| crystal | system | theory | remark | ¹⁷O quadrupolar coupling constant C_Q [MHz] |
|---|---|---|---|---|
| amorphous InGaZnO4 of low density (5.24 g/cm³) | O atom (bonded to 2 Ga and 1 Zn at 1.82 to 2.07 Å), defect-free, quenched sample 2 | r2SCAN with semicore states | such values missed their lab check; a learned potential made the glass; the sign means little, as η is near 1 | -4.71 |